Calculated properties

crystal & case & theory & lattice parameter a [Å] & unit cell dimension b [Å] & z_max − z_min of the atomic positions [Å] \\
\hline
Pt3S4Se4V & two-dimensional (2D) nanosheet & r2SCAN meta-GGA & 3.573 & 12.10 & 3.111 \\